Calculated properties

crystal	symmetry	case	theory	remark	bulk modulus B0 [GPa]
Sb2GaP3	Immm	-	PET-OMat-S (machine-learned potential)	-	78
Y4Co2Sn5	C2/m	-	PBEsol	-	85
Al5GaSb5As	P1	-	PBEsol	-	56
PbLaPSe	R3m	-	PBEsol	-	55
La8W2Te4SeS	C2/m	on the lattice of La8Sb2Te4SeS	r²SCAN	-	49
Mg2PdAl	P4/mmm	-	r²SCAN	-	84
Ta2MnPd9	P4/mmm	-	PET-OMat-S (machine-learned potential)	-	175
ZrSn2Se6	P-3m1	-	rev-vdW-DF2	-	33
Hf3Zr3PdSb2	P-62m	-	PET-OMAD-S (machine-learned potential)	-	115
CoPt2Ni6	C2/m	-	EAM (force field)	-	199
pyrite IrO2	-	-	PBEsol	-	328
V2CrTi	P4/mmm	-	r²SCAN	-	182
ScMnSi	P4/nmm	-	PBEsol	-	120
HgSnSe	P3m1	-	r²SCAN	-	24
Si20H46N2O2Zn2	P-1	-	SevenNet-l3i5+D3(BJ) (machine-learned potential)	doubtful: it relaxed to a cell whose proportions differ from the given one's by over 8%	10
LaCo2Zn2	I4/mmm	-	PBEsol	-	108
ZrCr2B4	Immm	-	MACE-MPA-0 (machine-learned potential)	-	271
MoCr4Al	F-43m	-	r²SCAN	-	240
Gd2Si2O7	C2/m	-	SevenNet-l3i5+D3(BJ) (machine-learned potential)	-	134
Cd2HgZn2Te5	I-4m2	at the lattice parameters of Mg2HgZn2Te5	PBEsol	-	47
MnPtO4	C2/m	-	rev-vdW-DF2	-	70
Ti2Ni4ZnAl	P-3m1	at the lattice parameters of Hf2Ni4ZnAl	PBEsol	-	116
CoPt2Cu3	Pmmm	-	PBEsol	-	212
PtZr3S6Se2	R-3m	-	MACE-MPA-0+D3(BJ) (machine-learned potential)	-	42
Cs2SnClBr5	I4mm	-	PET-OMat-S (machine-learned potential)	-	8
ScIn3AlN5	Imm2	-	MACE-MPA-0 (machine-learned potential)	-	129
LuNi2TaO6	R3	-	CHGNet 0.3.0 (machine-learned potential)	-	136
MgScAlHfO6	R3	-	r²SCAN	-	193
Lu6Se5	C2/m	on the lattice of Sc6Se5	PBEsol	-	119
NbWB2	P1	P1 ordering, 60% unlike pairs	PET-OMAD-S (machine-learned potential)	-	273
LiNbPt2	P4/mmm	-	PET-OMAD-S (machine-learned potential)	-	126
Cs3SO4H	P-43m	at the lattice parameters of Cs3SO4F	r²SCAN	-	25